At the PBEsol+SOC level, YCuPb intermetallic (P6_3/mmc) shows a D(E) averaged from about 0.2 eV below to about 0.2 eV above EF of 0.360 states/eV per atom. At the DFT (r2SCAN) level, platinum silver silicide (Pt3AgSi6) (R-3m) shows a D(E) averaged from about 0.2 eV below to about 0.2 eV above EF of 0.175 states/eV per atom. At the hybrid DFT (HSE06) level, Pt3Cu4Sn intermetallic (C2/m) (in the Pt3Pd4Sn lattice) shows a D(E) averaged from about 0.2 eV below to about 0.2 eV above EF of 0.244 states/eV per atom. According to HISS, Al2C3Ti5 MAX phase (under uniaxial strain of -1% in the [11-20] direction) has a D(E) averaged from about 0.2 eV below to about 0.2 eV above EF of 0.214 states/eV per atom, an E(ε) − E(0) of 1.557 meV atom⁻¹ and a uniaxial stress σ (positive in tension) of -3.886 GPa. At the DFT (PBEsol) level, C5Mo2Si2W (R3m) shows a D(E) averaged from about 0.2 eV below to about 0.2 eV above EF of 0.458 states/eV per atom. At the DFT (PBEsol) level, GeIn2P4Sn (Fmm2) ((001) plane strained biaxially by +3%) shows a D(E) averaged from about 0.2 eV below to about 0.2 eV above EF of 0.138 states/eV per atom, an E(ε) − E(0) of 10.31 meV atom⁻¹ and a mean in-plane stress σ∥ (positive = tensile) of 2.257 GPa. At the HISS level, PoCl2 (P4/mmm) (started as Pmmm) shows a D(E) averaged from about 0.2 eV below to about 0.2 eV above EF of 0.416 states/eV per atom, an average Fermi velocity of 8.678 10⁵ m/s, an elastic modulus C11 of 103.5 GPa, an elastic modulus C12 of 13.63 GPa, an elastic modulus C13 of 31.04 GPa and an elastic modulus C33 of 129.3 GPa. At the hybrid DFT (HSE06) level, LaInGa (P63/mmc) shows a D(E) averaged from about 0.2 eV below to about 0.2 eV above EF of 0.393 states/eV per atom.